4H-SiC (P63mc), Li on Si's site, 4H polytype, quasi-cubic (k) Si site, neutral, 3 unpaired electrons, 1e20 defects/cm³ by HSE06 (partly with r²SCAN force constants) + T-matrix and Boltzmann transport (remark: the same calculation in r2SCAN missed its lab check; leaves out scattering by the defect's spin or reorientation; the change in the bonds probably reaches beyond the atoms calculated; from a small supercell, whose images affect the defect strongly) → average defect scattering rate of 2 THz phonons from mass contrast alone 0.039 ns⁻¹, average defect scattering rate of 3 THz phonons from mass contrast alone 0.19 ns⁻¹, average defect scattering rate of 4 THz phonons from mass contrast alone 0.58 ns⁻¹, average defect scattering rate of 6 THz phonons from mass contrast alone 2.7 ns⁻¹, average defect scattering rate of 8 THz phonons from mass contrast alone 10 ns⁻¹, average defect scattering rate of 12 THz phonons from mass contrast alone 64 ns⁻¹
zinc-blende GaAs (F-43m), K on Ga's site, charge -2, K relaxed off the site, no free-carrier scattering, 1e20 defects/cm³ by r²SCAN + T-matrix and Boltzmann transport (remark: this method missed its lab check on dopants that give free carriers; rough, as an atom is too loosely held to be harmonic) → average defect scattering rate of 0.5 THz phonons from mass contrast alone 0.0021 ns⁻¹, average defect scattering rate of 1 THz phonons from mass contrast alone 0.039 ns⁻¹, average defect scattering rate of 1.5 THz phonons from mass contrast alone 0.27 ns⁻¹, average defect scattering rate of 2 THz phonons from mass contrast alone 1.8 ns⁻¹, average defect scattering rate of 3 THz phonons from mass contrast alone 11 ns⁻¹, average defect scattering rate of 4 THz phonons from mass contrast alone 1.9 ns⁻¹
rhombohedral Ga1 In1 O4 Zn1 (R3m, No. 160), N atom occupying an O lattice site (NO), ordered structure, O site coordinated by 3 Ga and 1 Zn, neutral charge state, 1 unpaired electron, defect concentration 1×10²⁰ cm⁻³ by HSE06 (partly with r²SCAN force constants) + T-matrix and Boltzmann transport (remark: the same calculation in r2SCAN missed its lab check; leaves out scattering by the defect's spin or reorientation; the real, disordered material conducts heat much less well) → average defect scattering rate of 0.5 THz phonons from mass contrast alone 4.3e-06 ns⁻¹, average defect scattering rate of 1 THz phonons from mass contrast alone 6.5e-05 ns⁻¹, average defect scattering rate of 1.5 THz phonons from mass contrast alone 0.00032 ns⁻¹, average defect scattering rate of 2 THz phonons from mass contrast alone 0.00086 ns⁻¹, average defect scattering rate of 3 THz phonons from mass contrast alone 0.0046 ns⁻¹, average defect scattering rate of 4 THz phonons from mass contrast alone 0.0095 ns⁻¹
β-Ga2O3, C atom occupying a Ga lattice site (CGa), Ga_tet site, net charge +1, C off-site in the optimized geometry, defect conc. 1E20/cm³, excluding free-carrier scattering by PBEsol (partly with r²SCAN force constants) + T-matrix and Boltzmann transport (remark: the same calculation in r2SCAN missed its lab check on dopants that give free carriers) → average defect scattering rate of 1.5 THz phonons from mass contrast alone 0.29 ns⁻¹, average defect scattering rate of 2 THz phonons from mass contrast alone 1.1 ns⁻¹, average defect scattering rate of 3 THz phonons from mass contrast alone 5.0 ns⁻¹, average defect scattering rate of 4 THz phonons from mass contrast alone 19 ns⁻¹, average defect scattering rate of 6 THz phonons from mass contrast alone 46 ns⁻¹
cubic C (Fd-3m, No. 227), vanadium on a lattice site, defect charge -1, spin moment 2 μ_B, concentration 1·10²⁰ cm⁻³, neglecting scattering by free electrons and holes by PBEsol (partly with r²SCAN force constants) + T-matrix and Boltzmann transport (remark: the same calculation in r2SCAN missed its lab check on dopants that give free carriers; leaves out scattering by the defect's spin or reorientation; from a small supercell, whose images affect the defect strongly) → average defect scattering rate of 4 THz phonons from mass contrast alone 0.58 ns⁻¹, average defect scattering rate of 6 THz phonons from mass contrast alone 4.2 ns⁻¹, average defect scattering rate of 8 THz phonons from mass contrast alone 25 ns⁻¹, average defect scattering rate of 12 THz phonons from mass contrast alone 330 ns⁻¹, average defect scattering rate of 16 THz phonons from mass contrast alone 89 ns⁻¹, average defect scattering rate of 24 THz phonons from mass contrast alone 75 ns⁻¹
corundum (Al2O3), Si atom occupying an O lattice site (SiO), 1E20 defects/cm3 of charge +4, Si shifted off its lattice site (interstitial-like, adjacent vacancy), phonon scattering by carriers not included by PBEsol (partly with r²SCAN force constants) + T-matrix and Boltzmann transport (remark: the same calculation in r2SCAN missed its lab check on dopants that give free carriers) → average defect scattering rate of 2 THz phonons from mass contrast alone 0.016 ns⁻¹, average defect scattering rate of 3 THz phonons from mass contrast alone 0.087 ns⁻¹, average defect scattering rate of 4 THz phonons from mass contrast alone 0.30 ns⁻¹, average defect scattering rate of 6 THz phonons from mass contrast alone 2.3 ns⁻¹, average defect scattering rate of 8 THz phonons from mass contrast alone 7.7 ns⁻¹, average defect scattering rate of 12 THz phonons from mass contrast alone 23 ns⁻¹
zinc-blende GaP, Co atom occupying a Ga lattice site (CoGa), defect charge -1, spin moment 3 μ_B, concentration 1·10²⁰ cm⁻³, neglecting scattering by free electrons and holes by PBEsol (partly with r²SCAN force constants) + T-matrix and Boltzmann transport (remark: the same calculation in r2SCAN missed its lab check on dopants that give free carriers; leaves out scattering by the defect's spin or reorientation; the change in the bonds probably reaches beyond the atoms calculated) → average defect scattering rate of 0.5 THz phonons from mass contrast alone 0.00027 ns⁻¹, average defect scattering rate of 1 THz phonons from mass contrast alone 0.0048 ns⁻¹, average defect scattering rate of 1.5 THz phonons from mass contrast alone 0.032 ns⁻¹, average defect scattering rate of 2 THz phonons from mass contrast alone 0.16 ns⁻¹, average defect scattering rate of 3 THz phonons from mass contrast alone 2.7 ns⁻¹